compound; symmetry; case; theory; remark; result
brownmillerite Sr₂In₂O₅; -; +1.6% uniaxial deformation along [100], cell otherwise fixed; GGA-PBE; doubtful; harmonic average of the effective mass of holes over crystal directions 0.784 m0
HfSiC₂; P6₃mc; -; GGA-PBEsol; -; harmonic average of the effective mass of holes over crystal directions 0.381 m0
AlB₂P₃; P3m1; -0.5% uniaxial deformation along [0001]; PW91; doubtful: the gap is so narrow that the bands may be inverted; harmonic average of the effective mass of holes over crystal directions 0.367 m0
periclase (MgO); -; +3% (001) biaxial strain, out-of-plane dimension fixed; r²SCAN; -; "harmonic average of the effective mass of holes over crystal directions 0.874 m0; strain energy per atom 18.56 meV per atom; average in-plane stress (σxx + σyy)/2 (tensile > 0) 10.30 GPa"